Simulation summary

Task: estimate the PBEsol ΔSCF on r²SCAN+rVV10 geometries result for a surface Hf atom (bonded to 4 O and 2 F, and to O of the adsorbate; 1.0 Å below the adsorbate-free surface's top heavy atom; one of 2 alike) beside reacted Si(OEt)4 (split into C6H15O3Si (on Hf and O) and C2H5O (on Hf)) on HfO₂(001) (monoclinic, fluorinated, bridging F: 7.6 nm⁻²) (at a coverage of 0.95/nm²) (remark: its lab check passed, but had no case like this; one of several forms of this termination; the surface is metastable, as it has a lower form; its calibration, in a metal, may not carry over; other products may be lower; less sure for a transition metal in a compound).
Answer: core-level Hf 4f7/2 binding energy (from the vacuum level of the adsorbate-free surface, calibrated to one measured line) 22.35 eV